Simulation summary

transition-state theory on HSE06-D3(BJ)//r²SCAN+rVV10 predicts that tetrakis(dimethylamido)hafnium adsorbed on a full inhibitor layer of (dimethylamino)trimethylsilane (bound by SiMe3(NMe2) + H* → SiC3H9* + C2H7N; 2.7 per nm²), less one molecule per cell, on amorphous WO3 with 4.1 OH per nm² (a model of tungsten's native oxide) (1.46 nm² cell) (remark: not checked against measurements; one patch of a glass that a learned potential made; with estimated vibrations) has an Arrhenius activation energy Ea,des for desorption of the intact molecule, T = 250 °C of 0.76 eV, a log10 k_des (k_des in s⁻¹) for desorption of the intact molecule at 150 °C of 10.0, a log10 k_des (k_des in s⁻¹) for desorption of the intact molecule at 250 °C of 11.8 and a log10 k_des (k_des in s⁻¹) for desorption of the intact molecule at 350 °C of 12.9.
TASK predicts that V_O near the a-Al2O3/a-InGaZn4O7 interface (layer: amorphous Al2O3, distance from interface 2: 5.1 Å, bonded atoms: 3 Al) (remark: one site in one model; one charge is only metastable; a lower structure may be missing; the same calculation in HSE06 missed its lab check) has a +2/+1 trap level above the valence band edge of amorphous InGaZn4O7 of 3.78 eV and a +2/0 trap level above the valence band edge of amorphous InGaZn4O7 of 3.31 eV.
DFT (r2SCAN) gives an O atom (bonded to 1 In, 1 Ga and 2 Zn; 3.21 Å from the defect) at interstitial H (charge +1; as a hydroxyl; nearest metals Ga at 2.4 Å, Zn at 2.5 Å, Zn at 2.7 Å, Zn at 2.8 Å and Ga at 3.0 Å) in glassy InGaZnO4 (remark: not checked against measurements; a learned potential made the glass; without the cell's charged background, about 0.2 eV higher per unit of positive charge; with the core hole its sign may differ) an O 1s binding energy shift without final-state effects, relative to the O average in the defect-free film of 0.34 eV and an initial-state ΔBE(O 1s) vs. the same atom without the defect of 0.19 eV.
PBE0-D3(BJ)/SMD//B3LYP-D4 predicts that Si-H cleavage by OH⁻(aq) in SiH(SiH3)2-H (cluster model for Si) (1 M etchant, 4 more waters treated explicitly, associative channel) (remark: this method missed its lab check; the change with temperature is unreliable) has a log10 of the reaction rate per bond in 1/s from the Eyring equation at 80 °C with 1 M etchant of 1.6.
r²SCAN+rVV10 predicts that an Os(0001) substrate with a pseudomorphic Ir coating (3-monolayer film) has a work function of 5.64 eV, a d_min(first layer–Os_sub) of 2.69 angstrom, a QTAIM (Bader) charge per atom of the first layer of -0.09 e, an abs(μ_spin) per atom (Hirshfeld, top layer) of 0.00 μ_B and a d-band centre of the outermost atomic layer, referenced to the Fermi energy of -2.30 eV.
r²SCAN with half a core hole gives an O atom (neighbours Ga at 1.86 Å (which has 5 O), In at 2.08 Å (5 O), In at 2.08 Å (5 O)) in amorphous 1:2:1 indium-gallium-zinc oxide (melt-quench model no. 2, without defects, 1 eV smearing, energy calibration from the experimental ZnO peak position) (remark: such values missed their lab check; a learned potential made the glass) an O K-edge absorption onset at a cross section of 0.25 Mb of 530.89 eV, a center of mass of the O K-edge XAS spectrum between 528 and 548 eV of 538.97 eV, an O K-edge XAS peak position (1st of 4 peaks) of 532.2 eV, an O K-edge absorption peak energy (2nd of 4 peaks) of 537.9 eV, an O K-edge XAS peak energy E_peak (3rd of 4) of 539.5 eV and a X-ray absorption peak energy Ep (O K edge, 4th of 4 peaks) of 545.8 eV.
hybrid DFT (HSE06) predicts that an interstitial Pt atom (Pt_i) in zinc-blende indium monoarsenide (remark: a lower state may be missing; this method missed its lab check on levels) has a ZPL position for hole capture by a center of charge 0 of 0.26 eV, a Franck-Condon shift dFC for capture of a hole by a center of charge 0 of 0.17 eV, an avg. phonon energy (h⁺ capture at q = 0) of 17 meV, a lower bound on the Huang–Rhys factor S for hole capture in charge state 0 of 9.8 and a classical activation energy for non-radiative capture of a hole by the defect with charge 0 of 0.01 eV.
r²SCAN+rVV10 predicts that the reaction O-H* + SnMe(NMe2)3 → O-SnMe(NMe2)2* + HNMe2 (first ligand exchange) on hydroxylated β-Ga2O3(010), with 5.8 terminal OH and 5.8 bridging OH per nm² (1.37 nm² cell) (remark: not checked against measurements) has an adsorption energy before reaction, E(adsorbed) − E(separated) of -1.23 eV, an energy change on going from the separated reactants to the separated products of -0.86 eV, an overall reaction energy at the best site found, separated reactants to separated products of -1.81 eV, a reaction energy to the adsorbed product state, referenced to the separated reactants, before desorption of -1.98 eV and an energy of desorption of the gaseous product of 1.12 eV.